LaRhSn3 (I4mm, no. 107), neutral B interstitial (B_i), 25-atom cell / PBEsol / density of states within about 0.4 eV of the Fermi level: 0.423 states/eV per atom